With HSE06 on r2SCAN geometries, we obtain for an O atom (bonded to 1 In and 3 Zn; 2.88 Å from the defect) at interstitial H (charge -1; as a hydroxyl; nearest metals Zn at 2.2 Å, In at 2.6 Å, Ga at 2.6 Å, In at 2.7 Å and In at 2.8 Å) in InGaZnO4 quenched into the amorphous state at 3 K ps⁻¹ (remark: such values missed their lab check; a learned potential made the glass; metals trap two of the electrons, and in HSE06 such forms are almost never as stable as charge +1; includes a lasting rearrangement of the glass) an oxygen-17 quadrupolar coupling C_Q of 1.71 MHz.